Computed values

| Compound | Case | Theory | Remark | Result |
|---|---|---|---|---|
| clean Si(001)-(2×1) surface | band of the bend of GeH bonded to B, Ge and two Si (2 modes per cell) at the reacting site after the step BH3(g) → BH2* + H* (at the two atoms of one dimer (bare Ge and bare Ge)), simulation cell of 2.4 nm² | rev-vdW-DF2 | not checked against measurements; the product may have lower forms | infrared band strength per cell for out-of-plane polarisation 0.2 km/mol |
| amorphous SiO2 with 4.1 OH/nm² | band of the symmetric Si-Cl stretch of Cl bonded to Si (mixed with the skeletal bend at Si bonded to C, two Cl and O; one mode per cell) at the reacting site after the step O-H* + Si(nPr)Cl3 → O-Si(nPr)Cl2* + HCl, simulation cell of 1.5 nm² | PBEsol | not checked against measurements; one small patch, and a learned potential made the glass; the product may have lower forms; less sure, as it couples to atoms that were held; rough, from few k-points | IR band intensity per simulation cell (sum over both field directions parallel to the surface) 160 km/mol |
| NH2/NH-terminated β-Si3N4(0001) (6.0 NH2 nm⁻², 6.0 NH nm⁻²) | band of the skeletal bend at CH bonded to two C and Hf (mixed with the bend of CH bonded to two C and Hf; 2 modes per cell) at the reacting site after the step N-H* + Hf(MeCp)2Me(OMe) → N-Hf(MeCp)2(OMe)* + CH4, simulation cell of 1.5 nm² | PBEsol | not checked against measurements; the product may have lower forms; rough, from few k-points | IR band intensity per simulation cell (sum over both field directions parallel to the surface) 11 km/mol |
| surface-hydroxylated α-Al2O3(0001) with bridge-bonded OH at an areal density of 15.3 nm⁻² | band of the bend of OH bonded to two Al (mixed with the bend of OH bonded to two Al and Hf; the 3rd highest in wavenumber of 4 such; 5 modes per cell) at the reacting site after the step O-H* + O-HfCl3* → (O)2HfCl2* + HCl (earlier: HfCl4 binds at O-H and loses Cl as HCl), simulation cell of 1.4 nm² | PBEsol | not checked against measurements; the product may have lower forms; less sure, as it couples to atoms that were held | infrared band strength per cell for out-of-plane polarisation 57 km/mol |
| HfO2(-111) (monoclinic, clean surface) | band of the skeletal bend at Hf bonded to three Cl and two O (mixed with the antisymmetric Hf-O stretch of O bonded to three Hf; skeletal bend at Hf bonded to Cl and six O; the higher in wavenumber of 2 such; one mode per cell) at the reacting site after the step HfCl4 → HfCl3* + Cl*, simulation cell of 1.3 nm² | PBEsol | not checked against measurements; the product may have lower forms; less sure, as it couples to atoms that were held; rough, from few k-points | IR band intensity per simulation cell (sum over both field directions parallel to the surface) 130 km/mol |
| Ge(100)-(2×1), with one OH and one H on each dimer, and every OH on the same side of the row | band of the symmetric C-H stretch of CH3 bonded to C (3 modes per cell) at the reacting site after the step O-H* + Hf(NEtMe)4 → O-Hf(NEtMe)3* + HNEtMe, 1.3 nm² cell | r2SCAN+rVV10 | not checked against measurements; this method's intensities are noisy on Si and Ge, and weak ones by twofold or more; the product may have lower forms | infrared band strength per cell for out-of-plane polarisation 7.6 km/mol |